Formula & Symmetry & System & Method & V_O hopping barrier E$_{mig}$ for the easiest percolating pathway [eV] \\
\hline
BiAlTeO6 & P-31c & ion: O, by: vacancy, directions: 1 & r2SCAN (on a learned potential's structures, which DFT didn't relax again where its forces were small, with any size correction from that potential's own relaxations) & 1.80 \\